According to r²SCAN+rVV10, zb-AlN:Be,Ge with Be on 4.17% and Ge on 4.17% of cation sites (zero external stress, random alloy modelled by one Al$_{44}$Be$_{2}$Ge$_{2}$N$_{48}$ SQS) has a volume per cation site of 20.64 Å³.
At the r²SCAN+rVV10 level, polar orthorhombic ZrO$_{2}$ (S.G. 29, Pca21), 1.56% O site vacancies, uncompensated ((001)-oriented film under -2% in-plane biaxial strain, Zr$_{32}$O$_{63}$ cell, homogeneous switching through the tetragonal structure) shows a volume per cation site (at the transition state) of 33.03 Å³ and a calculated band gap (at the transition state) of 1.6 eV.
According to r²SCAN+rVV10, Zn- and W-codoped o-Hf$_{0.5}$Zr$_{0.5}$O$_{2}$ (Pca2₁), Zn at 3.12% and W at 3.12% of the cation sublattice (zero external stress, single Hf$_{15}$Zr$_{15}$ZnWO$_{64}$ SQS cell, lowest-lying free (unconstrained) switching path found, 32-f.u. cell) has a volume per cation site (at the transition state) of 33.35 Å³ and a calculated band gap (at the transition state) of 3.1 eV.
At the r²SCAN+rVV10 level, wurtzite-structure AlN containing 16.7 at.% magnesium and 16.7 at.% tin relative to total cations (zero external stress, single Al$_{32}$Mg$_{8}$Sn$_{8}$N$_{48}$ SQS cell, lowest-lying free (unconstrained) switching path found, 48-f.u. cell) shows a volume per cation site (at the transition state) of 23.18 Å³, a c/a ratio (at the transition state) of 1.604 and a calculated band gap (at the transition state) of 1.9 eV.
At the r²SCAN+rVV10 level, Ba- and Ta-codoped o-HfO$_{2}$ (Pca2₁), Ba at 6.25% and Ta at 12.5% of the cation sublattice (at zero stress, one Hf$_{26}$Ta$_{4}$Ba$_{2}$O$_{64}$ SQS realization, spatially uniform switching, roles of polar and spacer layers exchanged) shows a volume per cation site (at the transition state) of 36.04 Å³ and a calculated band gap (at the transition state) of 3.8 eV.
According to r²SCAN+rVV10, HfO$_{2}$ + 6.25 at.% Si + 6.25 at.% Sn (cation basis), orthorhombic Pbca, antipolar (zero external stress, random alloy modelled by one Hf$_{28}$Si$_{2}$Sn$_{2}$O$_{64}$ SQS) has a volume per cation site of 32.49 Å³.
According to r²SCAN+rVV10, polar orthorhombic HfO$_{2}$ (space group 29) with cation-site Sc at 12.5% and compensating O vacancies on 3.12% of the O sublattice ((001) film, equibiaxial strain +2%, one SQS realization (Hf$_{28}$Sc$_{4}$O$_{62}$), lowest unconstrained path found for polarization switching in 32 f.u.) has a volume per cation site (at the transition state) of 34.06 Å³ and a calculated band gap (at the transition state) of 4.2 eV.
At the r²SCAN+rVV10 level, Ga- and V-codoped o-ZrO$_{2}$ (Pca2₁), Ga at 9.38% and V at 9.38% of the cation sublattice (zero external stress, random alloy modelled by one Zr$_{26}$Ga$_{3}$V$_{3}$O$_{64}$ SQS) (remark: the polar phase is strongly distorted) shows a volume per cation site of 33.55 Å³ and a mean polar displacement of the anions from their fluorite sites of 0.179 Å.